Simulation summary

- amorphous In-Ga oxide (In:Ga = 1:1), In atom (with a share of the trapped electrons; neighbours O at 2.14, 2.18, 2.20 and 2.51 Å; nearest metal Ga at 2.67 Å; 1.65 Å from the defect) at an O vacancy (charge 0; the missing O was bonded to 1 In and 2 Ga; nearest metals Ga at 1.5 Å, In at 1.6 Å, Ga at 2.6 Å, Ga at 3.3 Å and In at 3.4 Å): LAK on r2SCAN geometries (remark: such values missed their lab check, which had only other elements; a learned potential made the glass) quadrupole coupling C_Q of ¹¹⁵In -292 MHz, field-gradient asymmetry η 0.83
- a-In–Ga–Zn–O with cation ratio In:Ga:Zn = 3:1:1, In atom (bonded to 4 O; to 5 O without the defect; 2.25 Å from the defect) at an O vacancy with one H 2.7 Å away (charge -1; as H on metal; the missing O was bonded to 4 In; the metals nearest to the vacant site are In at 1.9 Å, In at 2.3 Å, In at 2.6 Å, In at 2.7 Å and In at 2.8 Å): r2SCAN (remark: such values missed their lab check, which had only other elements; a learned potential made the glass; it may ionize in a larger cell; metals trap two of the electrons, and in HSE06 such forms are almost never as stable as charge +1) quadrupole coupling C_Q of ¹¹⁵In -356 MHz, field-gradient asymmetry η 0.44
- amorphous In2O3, In atom (bonded to 6 O; 2.78 Å from the defect) at interstitial H (charge -1; as a hydroxyl; nearest metals In at 2.6 Å, In at 2.7 Å, In at 2.8 Å, In at 3.5 Å and In at 3.6 Å): r2SCAN (remark: such values missed their lab check, which had only other elements; a learned potential made the glass; the structure isn't a minimum in HSE06; it may ionize in a larger cell; metals trap two of the electrons, and in HSE06 such forms are almost never as stable as charge +1; includes a lasting rearrangement of the glass) quadrupole coupling C_Q of ¹¹⁵In 251 MHz, field-gradient asymmetry η 0.35
- a-In–Ga–Zn–O with cation ratio In:Ga:Zn = 5:1:6, In atom (bonded to 5 O at 2.10 to 2.23 Å), quenched sample no. 7, free of defects: r2SCAN (remark: such values missed their lab check, which had only other elements; a learned potential made the glass) quadrupole coupling C_Q of ¹¹⁵In 169 MHz, field-gradient asymmetry η 0.79
- a-In–Ga–Zn–O with cation ratio In:Ga:Zn = 3:2:1, In atom (bonded to 5 O at 2.06 to 2.40 Å), quenched sample no. 6, free of defects: r2SCAN (remark: such values missed their lab check, which had only other elements; a learned potential made the glass) quadrupole coupling C_Q of ¹¹⁵In 138 MHz, field-gradient asymmetry η 0.82
- a-In–Ga–Zn–O with cation ratio In:Ga:Zn = 1:1:4, In atom (bonded to 4 O; 3.53 Å from the defect) at an O vacancy holding two H (charge +2; as one H on metal and a hydroxyl; the missing O was bonded to 1 In, 1 Ga and 2 Zn; nearest metals Ga at 1.9 Å, Zn at 2.0 Å, In at 2.6 Å, Ga at 3.3 Å and Zn at 3.5 Å): LAK on r2SCAN geometries (remark: such values missed their lab check, which had only other elements; a learned potential made the glass; the structure isn't a minimum in HSE06) quadrupole coupling C_Q of ¹¹⁵In -173 MHz
- a-In–Ga–Zn–O with cation ratio In:Ga:Zn = 4:1:1, In atom (bonded to 5 O; to 6 O without the defect; 2.52 Å from the defect) at an O vacancy (charge 0; the missing O was bonded to 3 In; nearest metals In at 1.7 Å, In at 2.1 Å, In at 2.5 Å, In at 3.1 Å and In at 3.1 Å): r2SCAN (remark: such values missed their lab check, which had only other elements; a learned potential made the glass; it may ionize in a larger cell) quadrupole coupling C_Q of ¹¹⁵In 102 MHz, field-gradient asymmetry η 0.62
- a-In–Ga–Zn–O with cation ratio In:Ga:Zn = 1:3:2, In atom (bonded to 6 O at 2.09 to 2.47 Å), quenched sample no. 6, free of defects: r2SCAN (remark: such values missed their lab check, which had only other elements; a learned potential made the glass) quadrupole coupling C_Q of ¹¹⁵In 252 MHz, field-gradient asymmetry η 0.18